First-principles data

- the reaction CHC* → CH* + C* on Ru(0001) precovered with 3.9 O per nm², 1.02 nm² cell: harmonic transition-state theory on optB88-vdW//rev-vdW-DF2 (remark: the same calculation in rev-vdW-DF2 missed its lab check on clean surfaces' barriers) decadic logarithm of the forward rate coefficient in s⁻¹ at 200 °C 0.1, decadic logarithm of the forward rate coefficient in s⁻¹ at 300 °C 2.3, decadic logarithm of the forward rate coefficient in s⁻¹ at 400 °C 3.9, log10 of the reverse rate constant in s⁻¹ at 300 °C, per site at unit coverages 4.8
- the reaction Al(C2H5)Cl2* → AlCl2* + C2H5* on Al-terminated γ-TiAl(110): harmonic transition-state theory on RPBE//rev-vdW-DF2 (remark: only an estimate, as no saddle converged) decadic logarithm of the forward rate coefficient in s⁻¹ at 200 °C 7.2, decadic logarithm of the forward rate coefficient in s⁻¹ at 300 °C 8.0, decadic logarithm of the forward rate coefficient in s⁻¹ at 400 °C 8.6, log10 of the reverse rate constant in s⁻¹ at 300 °C, per site at unit coverages 9.6, log10 of the reactive sticking coefficient at 300 °C -1.5
- Br atom transfer from adsorbed SiBrCl₃ to the Si-terminated (112) surface of tetragonal WSi₂, leaving SiCl₃*: harmonic transition-state theory on r²SCAN+rVV10//rev-vdW-DF2 (remark: the same calculation in rev-vdW-DF2 missed its lab check on barriers) decadic logarithm of the forward rate coefficient in s⁻¹ at 200 °C 7.3, decadic logarithm of the forward rate coefficient in s⁻¹ at 300 °C 8.2, decadic logarithm of the forward rate coefficient in s⁻¹ at 400 °C 8.8, log10 of the reverse rate constant in s⁻¹ at 300 °C, per site at unit coverages -7.2, log10 of the reactive sticking coefficient at 300 °C -4.7
- the reaction Ir(acac)2* + H* → Ir(acac)* + Hacac* on Al/Ir-terminated IrAl(110), Hacac: acetylacetone (enol), acac: acetylacetonate: harmonic transition-state theory on optB88-vdW//rev-vdW-DF2 (remark: the same calculation in rev-vdW-DF2 missed its lab check on barriers; the barrier may be far too high, as the path may not begin at the reactant's lowest pose; DFT didn't follow the whole path) base-10 logarithm of the per-site forward rate constant in s⁻¹ at 200 °C and unit coverages -11.3, base-10 logarithm of the per-site forward rate constant in s⁻¹ at 300 °C and unit coverages -6.9, base-10 logarithm of the per-site forward rate constant in s⁻¹ at 400 °C and unit coverages -3.9, log10 of the reverse rate constant in s⁻¹ at 300 °C, per site at unit coverages -4.0
- reaction Ti(Cp)* → Ti(cyclo[CCHCHCHCH])* + H* on Si/Ti-terminated C54-TiSi2(131) (axes a < b < c): harmonic transition-state theory on r²SCAN+rVV10//rev-vdW-DF2 (remark: the same calculation in rev-vdW-DF2 missed its lab check on barriers) decadic logarithm of the forward rate coefficient in s⁻¹ at 200 °C 2.9, decadic logarithm of the forward rate coefficient in s⁻¹ at 300 °C 4.7, decadic logarithm of the forward rate coefficient in s⁻¹ at 400 °C 5.9, log10 of the reverse rate constant in s⁻¹ at 300 °C, per site at unit coverages 8.7
- the reaction CH3CH* → CH3* + CH* on Al-terminated θ-CuAl2(001): harmonic transition-state theory on r²SCAN+rVV10//rev-vdW-DF2 (remark: the same calculation in rev-vdW-DF2 missed its lab check on barriers) decadic logarithm of the forward rate coefficient in s⁻¹ at 200 °C -4.2, decadic logarithm of the forward rate coefficient in s⁻¹ at 300 °C -1.1, decadic logarithm of the forward rate coefficient in s⁻¹ at 400 °C 1.1, log10 of the reverse rate constant in s⁻¹ at 300 °C, per site at unit coverages -2.8
- reaction between the adsorbates Al(CH₃CH(CH₂)CH₃) and H that leaves one Al adatom and surface-bound CH₃CH(CH₃)CH₃ on RhAl(110) terminated by aluminum and rhodium: harmonic transition-state theory on RPBE//rev-vdW-DF2 base-10 logarithm of the per-site forward rate constant in s⁻¹ at 200 °C and unit coverages -6.5, base-10 logarithm of the per-site forward rate constant in s⁻¹ at 300 °C and unit coverages -3.1, base-10 logarithm of the per-site forward rate constant in s⁻¹ at 400 °C and unit coverages -0.7, log10 of the reverse rate constant in s⁻¹ at 300 °C, per site at unit coverages 3.4
- the reaction Mo((CH3)3CN)(N(CH3)2)2* → Mo(N(CH3)2)2* + (CH3)3CN* on Si-terminated hexagonal MoSi2(10-11): harmonic transition-state theory on RPBE//rev-vdW-DF2 (remark: the saddle has no imaginary mode on a rigid slab) decadic logarithm of the forward rate coefficient in s⁻¹ at 200 °C 8.3, decadic logarithm of the forward rate coefficient in s⁻¹ at 300 °C 9.1, decadic logarithm of the forward rate coefficient in s⁻¹ at 400 °C 9.6, log10 of the reverse rate constant in s⁻¹ at 300 °C, per site at unit coverages 2.4
- the reaction AlH2Cl* → AlH2* + Cl* on Mo(110): harmonic transition-state theory on optB88-vdW//rev-vdW-DF2 (remark: the same calculation in rev-vdW-DF2 missed its lab check on barriers; no saddle, as the path falls straight to the products) decadic logarithm of the forward rate coefficient in s⁻¹ at 200 °C 12.1, decadic logarithm of the forward rate coefficient in s⁻¹ at 300 °C 12.1, decadic logarithm of the forward rate coefficient in s⁻¹ at 400 °C 12.1, log10 of the reverse rate constant in s⁻¹ at 300 °C, per site at unit coverages 10.3, log10 of the reactive sticking coefficient at 300 °C 0.0
- the reaction BN(CH3)2* → N(CH3)2* + B* on W(110): harmonic transition-state theory on optB88-vdW//rev-vdW-DF2 (remark: the same calculation in rev-vdW-DF2 missed its lab check on barriers) decadic logarithm of the forward rate coefficient in s⁻¹ at 200 °C -0.4, decadic logarithm of the forward rate coefficient in s⁻¹ at 300 °C 1.9, decadic logarithm of the forward rate coefficient in s⁻¹ at 400 °C 3.6, log10 of the reverse rate constant in s⁻¹ at 300 °C, per site at unit coverages 5.8
- reaction Mo((CH3)3CN)2(CH3NCH2)(N(CH3)2)* → Mo((CH3)3CN)2(N(CH3)2)* + CH3NCH2* on Mo/N-terminated β-Mo2N(001): harmonic transition-state theory on optB88-vdW//rev-vdW-DF2 (remark: the same calculation in rev-vdW-DF2 missed its lab check on barriers; the program warned about an electronic state; no saddle, and the path may rise further) decadic logarithm of the forward rate coefficient in s⁻¹ at 200 °C 11.5, decadic logarithm of the forward rate coefficient in s⁻¹ at 300 °C 11.7, decadic logarithm of the forward rate coefficient in s⁻¹ at 400 °C 11.9, log10 of the reverse rate constant in s⁻¹ at 300 °C, per site at unit coverages 4.7
- surface reaction Ir(CH₂CHCH₂)₂_ads → Ir(CH₂CHCH₂)(CH₂CCH₂)_ads + H_ads on single-crystal Ir(211): harmonic transition-state theory on optB88-vdW//rev-vdW-DF2 (remark: the same calculation in rev-vdW-DF2 missed its lab check on barriers) decadic logarithm of the forward rate coefficient in s⁻¹ at 200 °C 7.1, decadic logarithm of the forward rate coefficient in s⁻¹ at 300 °C 8.1, decadic logarithm of the forward rate coefficient in s⁻¹ at 400 °C 8.9, log10 of the reverse rate constant in s⁻¹ at 300 °C, per site at unit coverages 4.6
- CH₃CH(CH₃)O group transfer from adsorbed Al(CH₃CH(CH₃)O)I2 to the Al-terminated Al₃Ti(110) surface leaving adsorbed AlI₂: harmonic transition-state theory on rev-vdW-DF2 (remark: this method missed its lab check on barriers) decadic logarithm of the forward rate coefficient in s⁻¹ at 200 °C 4.5, decadic logarithm of the forward rate coefficient in s⁻¹ at 300 °C 6.0, decadic logarithm of the forward rate coefficient in s⁻¹ at 400 °C 7.0, log10 of the reverse rate constant in s⁻¹ at 300 °C, per site at unit coverages 9.1, log10 of the reactive sticking coefficient at 300 °C 0.0
- reaction NbH(Cp)* → Nb(Cp)* + H* on Si-terminated NbSi2(10-12): harmonic transition-state theory on RPBE//rev-vdW-DF2 decadic logarithm of the forward rate coefficient in s⁻¹ at 200 °C 8.4, decadic logarithm of the forward rate coefficient in s⁻¹ at 300 °C 9.3, decadic logarithm of the forward rate coefficient in s⁻¹ at 400 °C 9.9, log10 of the reverse rate constant in s⁻¹ at 300 °C, per site at unit coverages 8.0
- the reaction Al(CH3CH(CH2)CH3)2(acac)* → Al(CH3CH(CH2)CH3)(acac)* + CH3CH(CH2)CH3* on Al/Sc-terminated Al3Sc(111), acac: acetylacetonate: harmonic transition-state theory on rev-vdW-DF2 (remark: this method missed its lab check on barriers) decadic logarithm of the forward rate coefficient in s⁻¹ at 200 °C 1.4, decadic logarithm of the forward rate coefficient in s⁻¹ at 300 °C 3.5, decadic logarithm of the forward rate coefficient in s⁻¹ at 400 °C 5.0, log10 of the reverse rate constant in s⁻¹ at 300 °C, per site at unit coverages 0.3, log10 of the reactive sticking coefficient at 300 °C -3.0
- the reaction SiHCl3* → SiHCl2* + Cl* on Rh(211): harmonic transition-state theory on RPBE//rev-vdW-DF2 (remark: it probably has a faster way to split; the saddle is mainly another motion than the bond's breaking; further bonds break past the saddle; the reactant is unbound in this method, so this means little) decadic logarithm of the forward rate coefficient in s⁻¹ at 200 °C 10.5, decadic logarithm of the forward rate coefficient in s⁻¹ at 300 °C 10.9, decadic logarithm of the forward rate coefficient in s⁻¹ at 400 °C 11.2
- the reaction cyclo[C(CH2)CHCHCHCH]* → cyclo[C(CH)CHCHCHCH]* + H* on Ni-terminated δ-Ni2Si(100) (axes b < a < c): harmonic transition-state theory on rev-vdW-DF2 (remark: this method missed its lab check on barriers) decadic logarithm of the forward rate coefficient in s⁻¹ at 200 °C 1.4, decadic logarithm of the forward rate coefficient in s⁻¹ at 300 °C 3.4, decadic logarithm of the forward rate coefficient in s⁻¹ at 400 °C 4.9, log10 of the reverse rate constant in s⁻¹ at 300 °C, per site at unit coverages 8.6, log10 of the reactive sticking coefficient at 300 °C 0.0
- splitting of chemisorbed TaBr₄ into adsorbed TaBr₃ and a bromine adatom on Al-terminated Al₃Ta(110): harmonic transition-state theory on r²SCAN+rVV10//rev-vdW-DF2 (remark: the same calculation in rev-vdW-DF2 missed its lab check on barriers) decadic logarithm of the forward rate coefficient in s⁻¹ at 200 °C 8.8, decadic logarithm of the forward rate coefficient in s⁻¹ at 300 °C 9.5, decadic logarithm of the forward rate coefficient in s⁻¹ at 400 °C 10.0, log10 of the reverse rate constant in s⁻¹ at 300 °C, per site at unit coverages 8.7
- reaction Ta(N(CH3)2)5(NH)* → Ta(N(CH3)2)5* + NH* on N-terminated ε-TaN(10-11): harmonic transition-state theory on rev-vdW-DF2 (remark: this method missed its lab check on barriers) decadic logarithm of the forward rate coefficient in s⁻¹ at 200 °C 8.7, decadic logarithm of the forward rate coefficient in s⁻¹ at 300 °C 9.4, decadic logarithm of the forward rate coefficient in s⁻¹ at 400 °C 9.9, log10 of the reverse rate constant in s⁻¹ at 300 °C, per site at unit coverages 2.4
- reaction H2* + Br* → HBr* + H* on Si-terminated TiSi(210) (axes b < c < a): harmonic transition-state theory on optB88-vdW//rev-vdW-DF2 (remark: the same calculation in rev-vdW-DF2 missed its lab check on barriers) base-10 logarithm of the per-site forward rate constant in s⁻¹ at 200 °C and unit coverages -2.9, base-10 logarithm of the per-site forward rate constant in s⁻¹ at 300 °C and unit coverages 0.0, base-10 logarithm of the per-site forward rate constant in s⁻¹ at 400 °C and unit coverages 2.0, log10 of the reverse rate constant in s⁻¹ at 300 °C, per site at unit coverages 10.4
- the reaction SiHCH3* → SiCH3* + H* on Co(0001): harmonic transition-state theory on RPBE//rev-vdW-DF2 decadic logarithm of the forward rate coefficient in s⁻¹ at 200 °C 12.7, decadic logarithm of the forward rate coefficient in s⁻¹ at 300 °C 12.7, decadic logarithm of the forward rate coefficient in s⁻¹ at 400 °C 12.7, log10 of the reverse rate constant in s⁻¹ at 300 °C, per site at unit coverages 11.0
- surface reaction TiNCl(ads) → TiN(ads) + Cl(ads) on TiN(100) with mixed N/Ti termination: harmonic transition-state theory on rev-vdW-DF2 (remark: this method missed its lab check on barriers) decadic logarithm of the forward rate coefficient in s⁻¹ at 200 °C -0.2, decadic logarithm of the forward rate coefficient in s⁻¹ at 300 °C 2.0, decadic logarithm of the forward rate coefficient in s⁻¹ at 400 °C 3.5, log10 of the reverse rate constant in s⁻¹ at 300 °C, per site at unit coverages 11.2
- CCHCHCO* → CHCHC* + CO* on Ni(111): harmonic transition-state theory on r²SCAN+rVV10//rev-vdW-DF2 (remark: the same calculation in rev-vdW-DF2 missed its lab check on barriers) decadic logarithm of the forward rate coefficient in s⁻¹ at 200 °C 8.5, decadic logarithm of the forward rate coefficient in s⁻¹ at 300 °C 9.4, decadic logarithm of the forward rate coefficient in s⁻¹ at 400 °C 9.9, log10 of the reverse rate constant in s⁻¹ at 300 °C, per site at unit coverages 3.4
- reaction Co(tmeda)Cl2* + H* → Co(tmeda)Cl* + HCl* on Co/Si-terminated CoSi(100), tmeda: tetramethylethylenediamine: harmonic transition-state theory on RPBE//rev-vdW-DF2 (remark: the barrier may be far too high, as the path may not begin at the reactant's lowest pose; probably too high; only an estimate, as no saddle converged) base-10 logarithm of the per-site forward rate constant in s⁻¹ at 200 °C and unit coverages 1.0, base-10 logarithm of the per-site forward rate constant in s⁻¹ at 300 °C and unit coverages 3.6, base-10 logarithm of the per-site forward rate constant in s⁻¹ at 400 °C and unit coverages 5.4, log10 of the reverse rate constant in s⁻¹ at 300 °C, per site at unit coverages 10.9
- the reaction Al(N(CH3)2)(EtCp)* → Al(EtCp)* + N(CH3)2* on Al/Co-terminated CoAl(110): harmonic transition-state theory on r²SCAN+rVV10//rev-vdW-DF2 (remark: the same calculation in rev-vdW-DF2 missed its lab check on barriers; the slab's lower magnetic state isn't used) decadic logarithm of the forward rate coefficient in s⁻¹ at 200 °C 1.5, decadic logarithm of the forward rate coefficient in s⁻¹ at 300 °C 3.6, decadic logarithm of the forward rate coefficient in s⁻¹ at 400 °C 5.0, log10 of the reverse rate constant in s⁻¹ at 300 °C, per site at unit coverages 4.9
- the reaction MoBr4* + SiCl3* → MoBr3* + SiBrCl3* on Si-terminated Mo3Si(110): harmonic transition-state theory on RPBE//rev-vdW-DF2 base-10 logarithm of the per-site forward rate constant in s⁻¹ at 200 °C and unit coverages 2.4, base-10 logarithm of the per-site forward rate constant in s⁻¹ at 300 °C and unit coverages 4.2, base-10 logarithm of the per-site forward rate constant in s⁻¹ at 400 °C and unit coverages 5.4